First-principles data

When rhombohedral Ga7AlN2Sb6 in R3m, #160 is calculated with MACE-MPA-0 (machine-learned potential), the ΔEf is 0.04 eV atom⁻¹.
When thiospinel CuIr2S4 in Fd-3m, #227 is calculated with PBE, the ΔEf is -0.38 eV atom⁻¹.
We ran HSE06@PBE on orthorhombic GeZrO3 in Amm2, #38 and found that its calculated minimum direct energy gap is 4.197 eV.
When hexagonal TaNbC2 in P-6, #174 is calculated with PET-OMAD-S (machine-learned potential), the softest optical mode frequency at q = 0 (negative if unstable) is 109.0 1/cm.